optB88-vdW//rev-vdW-DF2 run on the reaction MoO(OH)F2* → MoOF2* + OH* on Mo(110) (remark: this method puts whole depositions too far uphill) finished: reaction energy (each species adsorbed separately) = -0.25 eV
HSE06-D3(BJ)//r2SCAN+rVV10 run on amorphous HfO2 with 6.7 OH per nm², reaction O-H* + Hf(MeCp)2Me(OMe) → O-Hf(MeCp)2(OMe)* + CH4 (Hf(MeCp)2Me(OMe) = methoxo(methyl)bis(methylcyclopentadienyl)hafnium), 1.19 nm² cell (remark: not checked against measurements; one patch of a glass that a learned potential made) finished: reaction energy (from the separated reactants to the adsorbed products) = -2.94 eV, reaction energy (from the separated reactants to the separated products) = -2.57 eV, desorption energy of the gaseous product = 0.36 eV
RPBE//rev-vdW-DF2 run on reaction Rh(EtCp)* → Rh(cyclo[C(CHCH3)CHCHCHCH])* + H* on Rh(111) (remark: this method puts whole depositions too far uphill) finished: reaction energy (each species adsorbed separately) = 0.58 eV
optB88-vdW//rev-vdW-DF2 run on *CH₃C(C)OH + *O → *CH₃C(C)O + *OH on Ru(0001) (remark: not checked against measurements) finished: reaction energy (each species adsorbed separately) = 0.53 eV
RPBE//r2SCAN+rVV10 run on fluorine-passivated Si(100)-2×1 surface with one fluorine atom on each dimer atom, etch step (*Si)CF3 → *SiF + CF2(g) (CF2 leaving; once the site has reacted with 2 F2; C in place of the reacting Si atom), 1.18 nm² surface cell (remark: not checked against measurements; may include the relief of strain in an etched pit; other bonds change too) finished: reaction energy (to the adsorbed products, before desorption) = 0.56 eV
optB88-vdW//r2SCAN+rVV10 run on W (110), bare, reaction Mo(NtBu)2(NMe2)2 → Mo(NtBu)2(NMe2)* + NMe2* (Mo(NtBu)2(NMe2)2 = bis(tert-butylimido)bis(dimethylamido)molybdenum) at a full inhibitor layer of bis(dimethylamino)dimethylsilane (bound by SiMe2(NMe2)2 → SiC4H12N* + C2H6N*; 1.3 per nm²), less one molecule per cell,, 1.48 nm² supercell (remark: not checked against measurements; the inhibitors move aside, over an unknown barrier) finished: reaction energy (from the separated reactants to the adsorbed products) = -3.57 eV
ωB97M-V//r2SCAN+rVV10 run on methyl-functionalized amorphous SiO₂ (model of SiOCH) with 2.8 Si-CH₃/nm² and 1.4 OH/nm², reaction O-H* + Ru(tmm)(CO)3 → O-Ru(CO)3(tmm·H)* (Ru(tmm)(CO)3 = tricarbonyl(trimethylenemethane)ruthenium) at a full inhibitor layer of butyltrihydroxysilane (bound by Si(nBu)(OH)3 → SiC4H11O3* + H*; 2.8 per nm²), less one molecule per cell,, 1.45 nm² supercell (remark: not checked against measurements; a surface atom is drawn up, over an unknown barrier; one patch of a glass that a learned potential made; the slab may have a lower form) finished: reaction energy (from the separated reactants to the adsorbed products) = -0.36 eV
RPBE//rev-vdW-DF2 run on bromine transfer from adsorbed SiBr₂N(CH₃)₂ to the Si-terminated (10-11) surface of hexagonal MoSi₂ to form adsorbed SiBrN(CH₃)₂ (remark: not checked against measurements; the surface itself rearranges) finished: reaction energy (each species adsorbed separately) = -0.63 eV
r2SCAN+rVV10 run on clean (100) surface of TiN, reaction MoCl5 → MoCl4* + Cl* (dissociative adsorption), 1.16 nm² surface cell (remark: not checked against measurements) finished: reaction energy (from the separated reactants to the product) = -6.79 eV
optB88-vdW//rev-vdW-DF2 run on reaction Al(Me-amd)(CH3)* → Al(Me-amd)* + CH3* on Al-terminated θ-CuAl2(001), Me-amd: N,N'-dimethylacetamidinate (remark: this method puts whole depositions too far uphill) finished: reaction energy (each species adsorbed separately) = 0.41 eV
rev-vdW-DF2 on r2SCAN+rVV10 geometries run on a-SiCN:H (39 at.% H, Si₃₆N₂₂C₂₈H₅₄), reaction Si-H + HCl → Si-Cl + H2 of one molecule with one Si-H bond, one typical bond, r(Si–H) = 1.5 Å, CN(attacked Si) = 1 H + 1 N + 2 C, CN(leaving H) = 1 Si (remark: the same calculation in r2SCAN+rVV10 missed its lab check on reaction energies; the glass is a bond-switching model) finished: reaction energy (from the free gas and the empty glass, with the by-product removed to the gas, negative if favourable) = -1.05 eV
RPBE//rev-vdW-DF2 run on surface reaction HF* + O* → OH* + F* on the Ir(111) surface (remark: not checked against measurements) finished: reaction energy (each species adsorbed separately) = 0.35 eV